First-principles data

r²SCAN-D4/SMD//B3LYP-D4 run on the aqueous cleavage of the Ga-O bond of Ga(OH)2(H2O)-OSn(OH)3 (a cluster model of an oxide of In, Ga, Zn or Sn, such as IGZO or ITO) by HF with H3O⁺, 3 further explicit waters, etchant at 1 mol/L, its parts already together, a path on which the metal first binds the new group (remark: this method missed its lab check; the metal has fewer neighbors than in many solids, so may react far more easily than its film; the metal may hold too few waters; ωB97M-V's barriers on metals are below measured ones; forms with a further bridge, which can be much lower, were left out) finished: Gibbs energy barrier at 25 °C (largest rise from the reactants or any minimum reached first) = 29.2 kJ/mol, log10 of the Eyring rate per bond in s⁻¹ (25 °C, 1 mol/L of preassociated etchant) = 7.7
ωB97M-V/SMD//B3LYP-D4 run on the aqueous cleavage of the Si-O bond of Si(OH)2F-OSiH3 (a cluster model of SiO2) by OH⁻, no further explicit waters, etchant at 1 mol/L, associative path (remark: this method missed its lab check; with so few waters the separated reactants lie too high, so the etchant seems too reactive) finished: Gibbs energy barrier at 25 °C (largest rise from the reactants or any minimum reached first) = 53.4 kJ/mol, log10 of the Eyring rate per bond in s⁻¹ (25 °C, 1 mol/L of etchant) = 3.4
LC-ωPBE-D3(BJ)/SMD//B3LYP-D4 run on the aqueous cleavage of the Si-N bond of Si(NHSiH3)2F-NHSiH3 (a cluster model of silicon nitride) by water (helped by NH3), 3 further explicit waters, etchant at 1 mol/L, associative path (remark: this method missed its lab check; a lower path may exist; ωB97M-V's Si-N barriers are far below those from measured etch rates) finished: Gibbs energy barrier at 25 °C (largest rise from the reactants or any minimum reached first) = 52.5 kJ/mol, log10 of the Eyring rate per bond in s⁻¹ (25 °C, 1 mol/L of etchant) = 3.6
ωB97M-V/C-PCM//B3LYP-D4 run on water-induced splitting of the Si–N linkage of Si(OH)3-NH2 (a molecular model of silicon nitride) in aqueous media, no further explicit waters, etchant at 1 mol/L, associative path (remark: this method missed its lab check; ωB97M-V's Si-N barriers are far below those from measured etch rates) finished: Gibbs energy barrier at 25 °C (largest rise from the reactants or any minimum reached first) = 97.6 kJ/mol, log10 of the Eyring rate per bond in s⁻¹ (25 °C, in pure water) = -4.3
PBE0-D3(BJ)/SMD//B3LYP-D4 run on water attack on cluster-modeled SiGe (GeH2(SiH3)-SiH3) with Ge-Si bond rupture in aqueous solution, in pure water, 3 extra waters treated explicitly, direct reaction without adduct formation, not the most favorable pathway found (remark: this method missed its lab check; ωB97M-V's barriers for Ge and SiGe are far above those from measured etch rates) finished: Gibbs energy barrier at 25 °C (largest rise from the reactants or any minimum reached first) = 187.2 kJ/mol
PBE0-D3(BJ)/SMD//B3LYP-D4 run on Si–H oxidation reaction between SiHF2-H and CH3C(O)OOH in water, stepwise oxidative pathway, 1 M etchant, 3 added explicit waters (remark: this method missed its lab check) finished: Gibbs energy barrier at 25 °C (largest rise from the reactants or any minimum reached first) = 58.8 kJ/mol, log10 of the Eyring rate per bond in s⁻¹ (25 °C, 1 mol/L of etchant) = 2.5
r²SCAN-D4/SMD//B3LYP-D4 run on the aqueous cleavage of the Si-N bond of Si(NHSiH3)2F-NHSiH3 (a cluster model of silicon nitride) by H3PO4 with H3O⁺, 3 further explicit waters, etchant at 1 mol/L, its parts already together, associative path (remark: this method missed its lab check; ωB97M-V's Si-N barriers are far below those from measured etch rates) finished: Gibbs energy barrier at 25 °C (largest rise from the reactants or any minimum reached first) = 22.5 kJ/mol, log10 of the Eyring rate per bond in s⁻¹ (25 °C, 1 mol/L of preassociated etchant) = 8.9
PBE0-D3(BJ)/SMD//B3LYP-D4 run on Si-Si scission by H2O(l) (Si model cluster: SiH(SiH3)F-SiH3), alternative associative route rather than the lowest found, in neat water with 3 additional explicit waters (remark: this method missed its lab check) finished: Gibbs energy barrier at 25 °C (largest rise from the reactants or any minimum reached first) = 95.2 kJ/mol
DLPNO-CCSD(T)/CBS//B3LYP-D4 plus ωB97M-V/SMD solvation run on the aqueous oxidation of the Si-Ge bond of SiH3-GeH3 (a cluster model of SiGe) by HO2⁻, 3 further explicit waters, etchant at 1 mol/L, multistep oxidation (remark: this method missed its lab check; ωB97M-V's barriers for Ge and SiGe are far above those from measured etch rates) finished: Gibbs energy barrier at 25 °C (largest rise from the reactants or any minimum reached first) = 38.3 kJ/mol, log10 of the Eyring rate per bond in s⁻¹ (25 °C, 1 mol/L of etchant) = 6.1
r²SCAN-D4/SMD//B3LYP-D4 run on aqueous-phase hydrolysis by H2O of the Si–N bond of the SiO_xN_y model cluster Si(OSiH3)2(NH2)-NHSiH3, model with 3 extra explicit waters, reacting associatively in pure water (remark: this method missed its lab check; ωB97M-V's Si-N barriers are far below those from measured etch rates) finished: Gibbs energy barrier at 25 °C (largest rise from the reactants or any minimum reached first) = 66.7 kJ/mol, log10 of the Eyring rate per bond in s⁻¹ (25 °C, in pure water) = 1.1
PBE0-D3(BJ)/SMD//B3LYP-D4 run on aqueous cleavage of the Si-F bond of Si(OSiH3)2(OH)-F (a cluster model of fluorinated SiO2) by water, model with 3 extra explicit waters, reacting associatively in pure water (remark: this method missed its lab check) finished: Gibbs energy barrier at 25 °C (largest rise from the reactants or any minimum reached first) = 63.3 kJ/mol, log10 of the Eyring rate per bond in s⁻¹ (25 °C, in pure water) = 1.7
ωB97M-V/C-PCM//B3LYP-D4 run on the aqueous cleavage of the Si-Si bond of Si(SiH3)2(OH)-SiH3 (a cluster model of silicon) by HF, 1 further explicit water, etchant at 1 mol/L, associative path (remark: this method missed its lab check; a lower path may exist) finished: Gibbs energy barrier at 25 °C (largest rise from the reactants or any minimum reached first) = 162.6 kJ/mol, log10 of the Eyring rate per bond in s⁻¹ (25 °C, 1 mol/L of etchant) = -15.7
DLPNO-CCSD(T)/CBS//B3LYP-D4 plus ωB97M-V/SMD solvation run on aqueous cleavage of the Si-O bond of Si(OH)3-OH by two HF, 3 extra explicit H2O, [preassociated etchant] = 1 M, associative alternative to the lowest-energy path found (remark: this method missed its lab check) finished: Gibbs energy barrier at 25 °C (largest rise from the reactants or any minimum reached first) = 69.3 kJ/mol
r²SCAN-D4/SMD//B3LYP-D4 run on Si–O bond cleavage in Si(OH)3-OSiH3 (a cluster model of SiO2) by H3PO4 together with H3O⁺ in aqueous solution, 3 extra explicit H2O, [preassociated etchant] = 1 M, associative alternative to the lowest-energy path found (remark: this method missed its lab check) finished: Gibbs energy barrier at 25 °C (largest rise from the reactants or any minimum reached first) = 67.9 kJ/mol
PBE0-D3(BJ)/SMD//B3LYP-D4 run on the aqueous cleavage of the Ge-H bond of Ge(GeH3)2(SiH3)-H (a cluster model of SiGe) by OH⁻, 3 further explicit waters, etchant at 1 mol/L, an alternative to the lowest path found, direct path with no adduct (remark: this method missed its lab check; ωB97M-V's barriers for Ge and SiGe are far above those from measured etch rates) finished: Gibbs energy barrier at 25 °C (largest rise from the reactants or any minimum reached first) = 129.9 kJ/mol
PBE0-D3(BJ)/SMD//B3LYP-D4 run on the aqueous cleavage of the Si-Si bond of SiH(SiH3)2-SiH3 (a cluster model of silicon) by F⁻ with NH4⁺, 3 further explicit waters, etchant at 1 mol/L, its parts already together, associative path (remark: this method missed its lab check) finished: Gibbs energy barrier at 25 °C (largest rise from the reactants or any minimum reached first) = 132.3 kJ/mol, log10 of the Eyring rate per bond in s⁻¹ (25 °C, 1 mol/L of preassociated etchant) = -10.4
ωB97M-V/SMD//B3LYP-D4 run on Si–O bond cleavage in Si(OH)3-OB(OH)3⁻ (borosilicate glass cluster model) by HF in aqueous solution, plus 3 explicit H2O, etchant conc. 1 M, proceeding associatively (remark: this method missed its lab check) finished: Gibbs energy barrier at 25 °C (largest rise from the reactants or any minimum reached first) = 59.9 kJ/mol, log10 of the Eyring rate per bond in s⁻¹ (25 °C, 1 mol/L of etchant) = 2.3, log10 of the second-order Eyring rate constant per bond in L mol⁻¹ s⁻¹ (25 °C, dilute limit) = 2.7
PBE0-D3(BJ)/SMD//B3LYP-D4 run on aqueous cleavage of the Si-O bond of Si(CH3)(OCH3)(CH2OC(O)(C(CH3)(=CH2)))-OCH3 by OH⁻, plus 3 explicit H2O, etchant conc. 1 M, proceeding associatively (remark: this method missed its lab check) finished: Gibbs energy barrier at 25 °C (largest rise from the reactants or any minimum reached first) = 62.4 kJ/mol, log10 of the Eyring rate per bond in s⁻¹ (25 °C, 1 mol/L of etchant) = 1.9
LC-ωPBE-D3(BJ)/SMD//B3LYP-D4 run on F⁻-induced Si–Ge bond scission in the SiGe model cluster Si(GeH3)2F-GeH3 in water, 3 extra explicit H2O, [etchant] = 1 M, associative alternative to the lowest pathway found (remark: this method missed its lab check; rough, as a constrained structure stands in for a saddle; ωB97M-V's barriers for Ge and SiGe are far above those from measured etch rates) finished: Gibbs energy barrier at 25 °C (largest rise from the reactants or any minimum reached first) = 77.2 kJ/mol
LC-ωPBE-D3(BJ)/SMD//B3LYP-D4 run on aqueous-phase scission of the germanium–oxygen bond in Ge(OH)F2-OGe(OH)3 (a molecular model for GeO2) by HF, plus 3 explicit H2O, etchant conc. 1 M, proceeding associatively (remark: this method missed its lab check) finished: Gibbs energy barrier at 25 °C (largest rise from the reactants or any minimum reached first, even off the path) = 41.3 kJ/mol, log10 of the Eyring rate per bond in s⁻¹ (25 °C, 1 mol/L of etchant) = 5.6
LC-ωPBE-D3(BJ)/SMD//B3LYP-D4 run on aqueous-phase scission of the silicon–oxygen bond in SiF3-OSiH3 (a molecular model for SiO2) by NH3, plus 3 explicit H2O, etchant conc. 1 M, proceeding associatively (remark: this method missed its lab check) finished: Gibbs energy barrier at 25 °C (largest rise from the reactants or any minimum reached first, even off the path) = 80.0 kJ/mol, log10 of the Eyring rate per bond in s⁻¹ (25 °C, 1 mol/L of etchant) = -1.2
ωB97M-V/C-PCM//B3LYP-D4 run on Si–N bond cleavage by aqueous H2F3⁻ in the silicon nitride cluster model Si(NHSiH3)2(OH)-NHSiH3, plus 3 explicit H2O, etchant conc. 1 M, proceeding associatively (remark: this method missed its lab check; ωB97M-V's Si-N barriers are far below those from measured etch rates) finished: Gibbs energy barrier at 25 °C (largest rise from the reactants or any minimum reached first) = 58.1 kJ/mol, log10 of the Eyring rate per bond in s⁻¹ (25 °C, 1 mol/L of etchant) = 2.6
r²SCAN-D4/SMD//B3LYP-D4 run on aqueous In–O cleavage reaction between NH2OH (reacting at its O site) and In(OH)2(H2O)-OIn(OH)2(H2O) (a molecular model of In2O3), explicit solvation by 3 further H2O, 1 mol dm⁻³ etchant, mechanism in which the metal first coordinates the new ligand (remark: this method missed its lab check; the metal has fewer neighbors than in many solids, so may react far more easily than its film; the metal may hold too few waters; ωB97M-V's barriers on metals are below measured ones; forms with a further bridge, which can be much lower, were left out) finished: Gibbs energy barrier at 25 °C (largest rise from the reactants or any minimum reached first, even off the path) = 47.0 kJ/mol, log10 of the Eyring rate per bond in s⁻¹ (25 °C, 1 mol/L of etchant) = 4.6
PBE0-D3(BJ)/SMD//B3LYP-D4 run on water attack on cluster-modeled SiGe (GeH(SiH3)2-SiH3) with Ge-Si bond rupture in aqueous solution, in neat water with 3 additional explicit waters, direct route without adduct formation (remark: this method missed its lab check; ωB97M-V's barriers for Ge and SiGe are far above those from measured etch rates) finished: Gibbs energy barrier at 25 °C (largest rise from the reactants or any minimum reached first) = 192.9 kJ/mol, log10 of the Eyring rate per bond in s⁻¹ (25 °C, in pure water) = -21.0
ωB97M-V/SMD//B3LYP-D4 run on the aqueous cleavage of the Si-N bond of SiF3-NHSiH3 (a cluster model of silicon nitride) by HF with H3O⁺, 3 further explicit waters, etchant at 1 mol/L, its parts already together, an alternative to the lowest path found, associative path (remark: this method missed its lab check; rough, as a constrained structure stands in for a saddle; the vibrations don't confirm a saddle; a structure keeps a stray imaginary mode; ωB97M-V's Si-N barriers are far below those from measured etch rates) finished: Gibbs energy barrier at 25 °C (largest rise from the reactants or any minimum reached first) = 59.3 kJ/mol
LC-ωPBE-D3(BJ)/SMD//B3LYP-D4 run on the aqueous cleavage of the Si-O bond of Si(OH)3-OSiH3 (a cluster model of SiO2) by water, no further explicit waters, etchant at 1 mol/L, an alternative to the lowest path found, direct path with no adduct (remark: this method missed its lab check) finished: Gibbs energy barrier at 25 °C (largest rise from the reactants or any minimum reached first) = 145.9 kJ/mol
r²SCAN-D4/SMD//B3LYP-D4 run on aqueous Ga-N bond-breaking reaction between H3PO4 and the [Ga(OH)3-NH2]⁻ cluster model of GaN in caustic solution, explicit solvation by 3 further H2O, 1 mol dm⁻³ etchant, mechanism in which the metal first coordinates the new ligand (remark: this method missed its lab check; the metal has fewer neighbors than in many solids, so may react far more easily than its film; the metal may hold too few waters; ωB97M-V's barriers on metals are below measured ones) finished: Gibbs energy barrier at 25 °C (largest rise from the reactants or any minimum reached first) = 32.4 kJ/mol, log10 of the Eyring rate per bond in s⁻¹ (25 °C, 1 mol/L of etchant) = 7.1
ωB97M-V/SMD//B3LYP-D4 run on aqueous cleavage of the Si-N bond of Si(NH2)3-NHSiH3 (a cluster model of silicon nitride) by H2O2 (keeping its O-O bond), plus 3 explicit H2O, etchant conc. 1 M, proceeding associatively (remark: this method missed its lab check; ωB97M-V's Si-N barriers are far below those from measured etch rates) finished: Gibbs energy barrier at 25 °C (largest rise from the reactants or any minimum reached first) = 54.5 kJ/mol, log10 of the Eyring rate per bond in s⁻¹ (25 °C, 1 mol/L of etchant) = 3.2, log10 of the second-order Eyring rate constant per bond in L mol⁻¹ s⁻¹ (25 °C, dilute limit) = 3.2
LC-ωPBE-D3(BJ)/SMD//B3LYP-D4 run on aqueous cleavage of the Si-H bond of Si(SiH3)(NH2)(OH)-H (a cluster model of silicon with nitrogen) by HF2⁻, plus 3 explicit H2O, etchant conc. 1 M, proceeding associatively (remark: this method missed its lab check; probably overstates the barrier, as another protonated group would leave first) finished: Gibbs energy barrier at 25 °C (largest rise from the reactants or any minimum reached first) = 74.7 kJ/mol, log10 of the Eyring rate per bond in s⁻¹ (25 °C, 1 mol/L of etchant) = -0.3
DLPNO-CCSD(T)/CBS//B3LYP-D4 plus ωB97M-V/SMD solvation run on Si–N bond cleavage by aqueous HF2⁻ in the silicon nitride cluster model Si(NH2)2F-NHSiH3, with 2 extra explicit solvent waters and 1 molar etchant, a second alternative (associative) to the lowest-lying pathway found (remark: this method missed its lab check; ωB97M-V's Si-N barriers are far below those from measured etch rates) finished: Gibbs energy barrier at 25 °C (largest rise from the reactants or any minimum reached first) = 72.5 kJ/mol
LC-ωPBE-D3(BJ)/SMD//B3LYP-D4 run on water-induced splitting of the Si–N linkage of Si(NHSiH3)2F-NHSiH3 (a molecular model of silicon nitride) in aqueous media, model with 3 extra explicit waters, reacting associatively in pure water (remark: this method missed its lab check; ωB97M-V's Si-N barriers are far below those from measured etch rates) finished: Gibbs energy barrier at 25 °C (largest rise from the reactants or any minimum reached first) = 66.9 kJ/mol, log10 of the Eyring rate per bond in s⁻¹ (25 °C, in pure water) = 1.1
r²SCAN-D4/SMD//B3LYP-D4 run on aqueous cleavage of the As-O bond of As(OH)2-OAs(OH)2 (a cluster model of the native oxide of a III-V compound of As) by HF, with 3 extra explicit solvent waters and 1 molar etchant, a second alternative (associative) to the lowest-lying pathway found (remark: this method missed its lab check) finished: Gibbs energy barrier at 25 °C (largest rise from the reactants or any minimum reached first) = 61.3 kJ/mol